DFT results

We ran HSE06 ΔSCF on HSE06+D3(BJ) geometries on a Si atom (bonded to 4 O at 1.57 to 1.77 Å; 3.4 Å from the defect's centre; 4.5 Å into the amorphous SiO2 from the interface) at an O vacancy (charge +2; 2.7 Å into the amorphous SiO2 from the interface) in a stack of a-SiO₂ on monolayer MoS₂ (remark: atoms' shifts narrowly missed their lab check; one small model of the interface; atoms move off their sites; not converged with the cell's size; the frozen core made Si's shifts 12% too large in test molecules) and found that its Si 2p core-level shift with respect to the mean binding energy in the interior of a-SiO₂ without the defect is 1.66 eV. We ran r²SCAN on an O atom (bonded to 2 Ga and 1 Zn; 3.28 Å from the defect) (the higher in shift of 2 such) at an O vacancy (charge +2; the missing O was bonded to 2 Ga and 1 Zn; nearest metals Ga at 2.0 Å, Ga at 2.4 Å, Zn at 2.7 Å, Ga at 3.5 Å and Ga at 3.7 Å) in amorphous ternary oxide containing gallium and zinc in a mole ratio of 1 to 1 (remark: not checked against measurements; a learned potential made the glass; without the cell's charged background, about 0.2 eV higher per unit of positive charge; with the core hole its sign may differ) and found that its ΔEB(O 1s, initial state) with respect to the pristine-film O average is 0.29 eV and its initial-state ΔBE(O 1s) vs. the same atom without the defect is 0.11 eV. When surface decomposition of HCO* to CH* + O* on the Si termination of Mo₅Si₃(110) is calculated with optB88-vdW//rev-vdW-DF2 (remark: the same calculation in rev-vdW-DF2 missed its lab check), the activation barrier relative to the adsorbed reactant is 0.66 eV. We ran PBE0-D3(BJ)/SMD//B3LYP-D4 with no outer waters on the complexation equilibrium [Zn(H₂O)₆]²⁺ + C₆H₈N₃O₂⁻ ⇌ [Zn(C₆H₈N₃O₂)(H₂O)₃]⁺ + 3 H₂O in water (ligand, in any protonation state: L-histidinate) (remark: the same calculation in ωB97M-V/SMD missed its lab check; the method's mean absolute error on like measurements is 10.0 log units) and found that its log10 of the complex formation constant at 25 °C is 18.9.